Ta2RuGe2 (tantalum ruthenium germanide) in No. 127, in the Hf2RuGe2 lattice by PBEsol -> bulk modulus 152 GPa